DFT results

r²SCAN predicts that orthorhombic NbWB (Cmcm) has a formation enthalpy of -0.55 eV/atom.